We ran PBEsol on r2SCAN geometries on the model's 10 Ru atoms bonded to nine Ru and one Hf in the electrode in a stack of amorphous HfO2 between Ru(0001) electrodes (remark: atoms' shifts narrowly missed their lab check; one small model of the interface; the stack has a lower, rebuilt form) and found that its initial-state ⟨ΔEB⟩ of Ru 3d referenced to the mean line inside the electrode is -0.41 eV, its lowest initial-state Ru 3d chemical shift referenced to the mean peak position inside the electrode is -0.51 eV and its maximum initial-state ΔEB(Ru 3d) relative to the mean EB inside the electrode is -0.29 eV. When an O atom (bonded to 2 Si at 1.64 to 1.66 Å with an angle of 134°; 2.7 Å from the defect's centre; 3.1 Å into the amorphous SiO2 from the interface) at an O vacancy (charge 0; 5.3 Å into the amorphous SiO2 from the interface) in a stack of SiO2 on Si(001) is calculated with HSE06 (remark: one small model of the interface), the q_IAO(O) in the ground state is -0.91 e.